| Crystal | Symmetry | Functional | Remark | Electron effective mass [electron masses] |
|---|---|---|---|---|
| Li₂BaSrSb₂ | P3̄m1 | GGA-PBEsol | - | 0.35 |
| Cs3RbS2 | P-4m2 | GGA-PBEsol | - | 0.34 |
| La₄Lu₂O₉ | P3m1 | GGA-PBEsol | doubtful | 2.20 |
| K₂HfI₆ | R3̄ | rVV10 | doubtful | 1.23 |